First-principles data

| Compound | Space group | System | Theory | Remark | Result |
|---|---|---|---|---|---|
| Mg2LaZnP3 | P6_3/mmc | - | HISS | - | calculated largest Eg near the Fermi energy 1.336 eV; calculated HOMO-LUMO gap 1.336 eV |
| CaNi3Si2 | P6/mmm | - | hybrid DFT (HSE06) | - | N(E) within ~0.4 eV of EF 0.438 states/eV per atom |
| manganese aluminum boride MAB phase | - | - | DFT (PBEsol) | - | magnetic moment 0.13 Bohr magnetons per atom |
| Ir7Rh2 | P-31m | (10-10) face, 8.1 Å film | DFT (r2SCAN) | - | work function 4.81 eV |
| Ag2Cu2In | R-3m | (10-11) face, 5.0 Å film | r2SCAN+D3(BJ)-ATM | doubtful: it includes the strain energy of another functional's geometry | surface energy per unit area 0.89 J m⁻² |
| Mg4ZrAg5 | P4/mmm | (110) surface, 8.9 Å film | r2SCAN+SOC | - | work function 3.98 eV |
| Ti5IrGa2 | I4/mmm | neutral gallium-site vacancy (VGa), 32-atom cell | r2SCAN+SOC | - | N(E) within ~0.4 eV of EF 0.825 states/eV per atom |
| CoNi3 | P-6m2 | (11-20) face, 7.4 Å film | SevenNet-0 (machine-learned potential) | - | surface energy per unit area 2.09 J m⁻² |